Simulation summary

HSE06-D3(BJ)//r2SCAN+rVV10 run on F-covered amorphous SiO2 (4.1 F atoms/nm²), ligand transfer F* + GeCl4 → Cl* + GeFCl3, which hands Cl to a top Si atom (originally bonded to 3 O and 1 F), 1.45 nm^2 surface supercell (remark: not checked against measurements; one patch of a glass that a learned potential made; the surface is metastable, as it has a lower form) finished: ΔE_ads before reaction (negative if bound) = -0.67 eV, overall reaction energy, separated reactants to separated products = 0.64 eV, reaction energy from the separated reactants to the adsorbed products, before desorption = 0.49 eV, E_des of the gaseous product = 0.16 eV
ωB97M-V//r2SCAN+rVV10 run on Ge(100)-2×1 with both atoms of every dimer capped by a single H, reaction Ge-H* + ZrCl4 → Ge-ZrCl3* + HCl (ligand exchange on a hydrogen-ended surface), periodic surface cell, 1.28 nm² (remark: not checked against measurements) finished: adsorption energy of the reactant before it reacts (negative values mean binding) = -0.69 eV, reaction energy ΔE, separated reactants → separated products = 1.08 eV, reaction energy from separated reactants to adsorbed products, before desorption = 0.67 eV, product desorption energy = 0.41 eV